Simulation summary

We ran r²SCAN on TlCuZrSe3 (Cmcm) and found that its principal EFG component Vzz at the Zr site is 2.37 ×10²¹ V/m², its η of the EFG at Zr is 0.84, its magnitude of the Zr quadrupole coupling constant is 10.1 MHz and its highest Zr NQR frequency is 2.74 MHz.
We ran r²SCAN on Y3MgCu8 (R3m) and found that its small-sphere absorption in water over the 400–700 nm range is 21 μm²/μm³ and its small-sphere absorption in water over the 700–1350 nm range is 4.9 μm²/μm³.
When La2Pd3Zn2 (#12) is calculated with r²SCAN, the unscreened free-carrier plasma energy ħω_p is 3.41 eV, the lowest principal unscreened plasma frequency is 2.89 eV, the lowest plasmon energy is 11.35 eV, the plasmonic quality factor −ε1/ε2 at 633 nm is 0.12, the solar absorptance at zero transmittance is 43 % and the visible light transmittance of a 10 nm film is 32 %.
When (C10H10N2I)(PF6) (#12) is calculated with r2SCAN+rVV10, the energy above the convex hull is 203 meV per atom, the energy of cohesion is 4.71 eV atom⁻¹, the density is 2.06 g/cm^3 and the ΔEf with SOC is -0.696 eV atom⁻¹.
We ran r²SCAN on U3Ta2NbC6 (C2/m) and found that its principal EFG component Vzz at the Ta site is -9.69 ×10²¹ V/m², its η of the EFG at Ta is 0.02, its magnitude of the Ta quadrupole coupling constant is 743 MHz, its highest Ta NQR frequency is 159 MHz, its principal EFG component Vzz at the Nb site is -4.29 ×10²¹ V/m² and its η of the EFG at Nb is 0.01.
We ran r²SCAN on Ti2W3 (#166) and found that its absolute local spin moment on Ti including SOC is 0.16 μB and its net μ_spin (SOC) is 0.41 μB per formula unit.
We ran r2SCAN+rVV10 on As2Se2S (#12) and found that its Bader volume averaged over As sites is 17.9 Å3, its Bader volume averaged over Se sites is 30.1 Å3 and its Bader volume averaged over S sites is 22.7 Å3.
We ran r²SCAN on Pt5Ga2Al (#55) and found that its 3p-projected electron count per Al site in the occupied bands is 2.2 and its centroid of the occupied Al 3p PDOS (EF = 0) is -5.08 eV.
When La6CoIrIn2 (I4/mmm) is calculated with r²SCAN, the electronic density of states at the Fermi level N(EF) is 0.97 per eV per atom.
When BaAg4Zn2 (#139) is calculated with r²SCAN, the shortest Zn–Zn distance is 2.73 angstrom, the shortest Ag–Ag distance is 2.80 angstrom and the distance between the nearest barium and silver atoms is 3.12 angstrom.
When YTaPt2Sn2 (#31) is calculated with r²SCAN, the distance between the nearest tantalum and platinum atoms is 2.55 angstrom, the distance between the nearest platinum and tin atoms is 2.66 angstrom and the distance between the nearest yttrium and platinum atoms is 2.84 angstrom.
When Ca3Ag4Si2 (#12) is calculated with r²SCAN, the B0 is 48 GPa.